DFT results

Task: estimate the r²SCAN on HSE06 geometries result for the complex formed by a Ge substitutional on Al and an Al vacancy in w-AlN (charge -1, spin 1/2, about Cs symmetry, nucleus: Al with 4 N at 1.89 to 1.91 Å, 2.79 Å from the atom with the most spin).
Answer: quadrupole coupling eQVzz/h of ²⁷Al 2.63 MHz and net spin on the atom (in its Voronoi cell) -0.002 electrons

Task: estimate the PBEsol on HSE06 geometries result for the complex formed by a F substitutional on O and H in an interstitial position in theta-Al2O3 (charge -1, spin 1/2, on the O site with 3 Al at a mean 1.83 Å, about C1 symmetry, nucleus: Al with 6 O at 1.79 to 2.03 Å, 3.24 Å from the atom with the most spin) (remark: this charge is never the stable one).
Answer: quadrupole coupling eQVzz/h of ²⁷Al -7.14 MHz and net spin on the atom (in its Voronoi cell) 0.013 electrons